Computed values

According to DFT-PBE, CdPbSSe (space group P3m1) has a me* of 0.24 m_0.
At the DFT-PBEsol level, Al2GaYN4 (space group P2/m) shows a me* of 0.27 m_0.
According to DFT-r2SCAN, SnPbO3 (space group P4mm) has a me* of 0.27 m_0.
According to DFT-PBE, CsPbBr2I (space group Amm2) (+3% uniaxial strain along [100]) has a me* of 0.20 m_0.